DFT results

Q: What does rev-vdW-DF2 give for Sc(cyclo[CCHCHCHCH])Cp2 adsorbed on Al/Sc-terminated Al3Sc(111) (remark: the surface itself rearranges)?
A: The nearest surface Al distance from adsorbate Sc is 2.77 Å, the minimum Sc-Sc bond length between adsorbate and surface is 3.57 Å, the nearest surface Sc distance from adsorbate C is 2.44 Å, the nearest surface Al distance from adsorbate C is 2.20 Å, the longest Sc–C bond in the adsorbed species is 2.80 Å and the longest C-C bond length in the adsorbate is 1.47 Å.